DFT results

At the ωB97X-D3(BJ) level, gaseous Au(CO) (name: carbonylgold) shows a mode 1 harmonic frequency (3 modes sorted low to high) of 193 cm-1, a mode 2 harmonic frequency (3 modes sorted low to high) of 306 cm-1 and a mode 3 harmonic frequency (3 modes sorted low to high) of 2139 cm-1.
At the PBEsol on HSE06 geometries level, the model's 40 As atoms bonded to four In in the InAs in a stack of Al2O3 on InAs(001) (In-term.) (remark: atoms' shifts narrowly missed their lab check; one small model of the interface) shows an average initial-state As 3d core-level shift relative to the mean binding energy inside the InAs of -0.03 eV, a min ΔEB(As 3d, initial state) relative to the InAs interior mean of -0.42 eV and a maximum arsenic 3d binding-energy shift neglecting final-state relaxation, relative to the InAs-interior mean of 0.19 eV.